First-principles data

Zn$_2$OSe (P4/nmm) by LDA (remark: doubtful: it includes the strain energy of another functional's geometry) -> formation energy -0.92 eV atom⁻¹
BeCdSe$_2$ (I-42d) by HSE06 -> formation energy -0.82 eV atom⁻¹
Ga$_5$AlP$_4$As$_2$ (Cm) by r2SCAN -> formation energy -0.53 eV atom⁻¹
C$_6$H$_{14}$N$_4$O$_4$Te$_2$ (P-1) by rVV10 -> formation energy -0.36 eV atom⁻¹